Computed values

- BaIr$_2$Si$_9$ (010) surface [#15], half a layer of Si termination above Ba: r²SCAN direction-averaged surface stress (tensile positive) 1.6 N/m
- Cs$_3$NaPt$_2$(CN)$_8$·3H$_2$O (11$\bar{1}$) surface [#15], N termination above C, NH, Cs (out of CsC), C, H, Pt (out of PtN), half a layer of C$_2$O$_2$, N (out of PtN), C (out of CsC), Cs, N and H: r²SCAN+rVV10 specific surface energy 0.29 J/m2